| Crystal | Symmetry | System | Method | Remark | Intrinsic diffusion activation energy (equilibrium vacancies) [eV] | Q at fixed vacancy concentration [eV] |
|---|---|---|---|---|---|---|
| tantalum | Im-3m | vacancy-mediated migration of Ru, on the Ta sublattice, in a pair with one Ta vacancy | RPBE on r²SCAN geometries | the same calculation in r2SCAN missed its lab check on differences between solutes | 4.46 | 1.51 |